Calculations on the reaction N2H4 → NHNH2* + H* (dissociative adsorption) on pristine Nb(110) surface (lateral cell area of 1.23 nm²) with rev-vdW-DF2//r2SCAN+rVV10 (remark: not checked against measurements) yield an adsorption energy before reaction (negative if bound) of -1.54 eV, an energy change on going from the separated reactants to the product of -2.74 eV and an energy of reaction from isolated reactants to product, at the best site identified of -3.17 eV.
Calculations on the reaction O-H* + VO(OiPr)3 → O-VO(OiPr)2* + iPrOH (first ligand exchange) on α-phase Al2O3(0001) surface after hydroxylation, with an areal density of bridging OH of 15.3 nm⁻² (lateral cell area of 1.37 nm²) with HSE06-D3(BJ)//r2SCAN+rVV10 (remark: not checked against measurements) yield an adsorption energy before reaction (negative if bound) of -1.64 eV, an energy change on going from the separated reactants to the separated products of -0.81 eV, an energy of the separated products relative to the separated reactants, at the best site found of -0.95 eV, a reaction energy from separated reactants to adsorbed products, before desorption of -1.03 eV and a desorption energy E_des (gaseous product) of 0.22 eV.
Calculations on the reaction O-H* + Ti(C5Me5)(OMe)3 → O-Ti(C5Me5)(OMe)2* + MeOH (first ligand exchange) on α-cristobalite SiO2(101) with 4.9 single silanols per nm² (1.63 nm² cell) with r2SCAN+rVV10 (remark: not checked against measurements) yield a reactant adsorption energy (negative if bound) of -1.32 eV, a final-state energy with the by-product desorbed, referenced to the isolated reactants of -1.07 eV, an E(separated products) − E(separated reactants) at the best site found of -1.20 eV, a reaction energy from isolated reactants to adsorbed products (before desorption) of -1.66 eV and a desorption energy of the gaseous byproduct of 0.59 eV.
Calculations on the reaction O-H* + AlCl3 → O-AlCl2* + HCl (first ligand exchange) on hydroxylated wz-ZnO(10-10) surface bearing 3.0 terminal and 3.0 bridging OH plus 3.0 H2O per nm² (lateral cell area of 1.34 nm²) with rev-vdW-DF2//r2SCAN+rVV10 (remark: not checked against measurements; other bonds change too) yield an adsorption energy before reaction (negative if bound) of -2.23 eV, an energy change on going from the separated reactants to the separated products of -1.56 eV, a reaction energy from separated reactants to adsorbed products, before desorption of -1.83 eV and a desorption energy E_des (gaseous product) of 0.27 eV.